PBE predicts that a sheet of BiSbSeTe2 has a lattice constant a of 4.277 Å, a mean distance to the nearest neighbour of 3.033 Å, a height between the outermost atoms of 7.191 Å, a shortest distance from Se to its first shell of neighbours of 3.048 Å and a longest distance from Se to its first shell of neighbours of 3.113 Å. r2SCAN predicts that Ti8Mo4CN3 in P-3m1 has a lattice constant a of 2.920 Å, a lattice constant c of 28.50 Å, a density of 6.475 g/cm³, a mean distance to the nearest neighbour of 2.279 Å, a shortest distance from Mo to its first shell of neighbours of 2.882 Å and a longest distance from Mo to its first shell of neighbours of 2.920 Å.